First-principles data

At the DFT (r2SCAN) level, LaCu4In (space group F-43m, cubic) shows an elastic constant C11 of 142 GPa, an elastic constant C12 of 79.8 GPa and an elastic constant C44 of 47.8 GPa.
According to DFT (r2SCAN), Sr2YAg5S6 (space group C2/m, monoclinic) has an elastic constant C11 of 93.9 GPa, an elastic constant C12 of 41.6 GPa, an elastic constant C13 of 48.2 GPa, an elastic constant C22 of 99.7 GPa, an elastic constant C23 of 38.6 GPa and an elastic constant C33 of 111 GPa.
According to r²SCAN+rVV10, C12H8Cl2MnN4 (space group P21/c, monoclinic) has an elastic constant C46 of -0.4 GPa.
At the DFT (r2SCAN) level, Sr3Pd4Zn2 (space group C2/m, monoclinic) shows an elastic constant C11 of 83.7 GPa, an elastic constant C12 of 38.9 GPa, an elastic constant C13 of 40.1 GPa, an elastic constant C22 of 113 GPa, an elastic constant C23 of 49.6 GPa and an elastic constant C33 of 95.8 GPa.
According to r²SCAN+rVV10, CaLa2ZrAs4 (space group P2/m, monoclinic) has an elastic constant C11 of 140 GPa, an elastic constant C12 of 39.5 GPa, an elastic constant C13 of 53.5 GPa, an elastic constant C22 of 133 GPa, an elastic constant C23 of 52.6 GPa and an elastic constant C33 of 122 GPa.
According to r²SCAN+rVV10, Zn(AsF6)2 (space group P-1) has an elastic constant C11 of 52.7 GPa, an elastic constant C12 of 17.4 GPa, an elastic constant C13 of 13.0 GPa, an elastic constant C22 of 80.8 GPa, an elastic constant C23 of 18.7 GPa and an elastic constant C33 of 40.7 GPa.
At the r²SCAN+U+rVV10 level, FeH10C8O12 (space group P-1, triclinic) shows an elastic constant C24 of 18.0 GPa, an elastic constant C25 of -6.7 GPa, an elastic constant C26 of -28.3 GPa, an elastic constant C34 of 19.4 GPa, an elastic constant C35 of 8.0 GPa and an elastic constant C36 of -1.0 GPa.
At the DFT (r2SCAN) level, Sn3GeO5 (space group P21, monoclinic) shows an elastic constant C11 of 74.6 GPa, an elastic constant C12 of 25.3 GPa, an elastic constant C13 of 11.9 GPa, an elastic constant C22 of 55.5 GPa, an elastic constant C23 of 17.8 GPa and an elastic constant C33 of 101 GPa.
At the r²SCAN+rVV10 level, Sn2WO5 (space group P21/c, monoclinic) shows an elastic constant C46 of -0.2 GPa.
According to DFT (r2SCAN), YScCu2Sn2 (space group P3m1) has an elastic constant C11 of 175 GPa, an elastic constant C12 of 65.1 GPa, an elastic constant C13 of 47.1 GPa, an elastic constant C33 of 135 GPa, an elastic constant C44 of 68.4 GPa and an elastic constant C14 of 0.8 GPa.
At the DFT (r2SCAN) level, Y8Mg2In (space group C2/m, monoclinic) shows an elastic constant C46 of 13.2 GPa.
According to DFT (r2SCAN), Ba2Cu6GaSi (space group R-3m, rhombohedral) has an elastic constant C11 of 118 GPa, an elastic constant C12 of 61.4 GPa, an elastic constant C13 of 44.9 GPa, an elastic constant C33 of 110 GPa, an elastic constant C44 of 22.9 GPa and an elastic constant C14 of -9.9 GPa.
According to DFT (r2SCAN), In3SeS3 (space group I-43m, cubic) has an elastic constant C11 of 91.8 GPa, an elastic constant C12 of 34.4 GPa and an elastic constant C44 of 27.7 GPa.
According to DFT (r2SCAN), TiV2Se4 (space group C2/m, monoclinic) has an elastic constant C46 of 14.6 GPa.
At the DFT (r2SCAN) level, RhZnSn (space group P4/nmm, tetragonal) shows an elastic constant C11 of 156 GPa, an elastic constant C12 of 145 GPa, an elastic constant C13 of 107 GPa, an elastic constant C33 of 190 GPa, an elastic constant C44 of 58.4 GPa and an elastic constant C66 of 103 GPa.
At the DFT (r2SCAN) level, Rh3Sn (space group I4/mmm, tetragonal) shows an elastic constant C11 of 306 GPa, an elastic constant C12 of 171 GPa, an elastic constant C13 of 183 GPa, an elastic constant C33 of 314 GPa, an elastic constant C44 of 112 GPa and an elastic constant C66 of 89.6 GPa.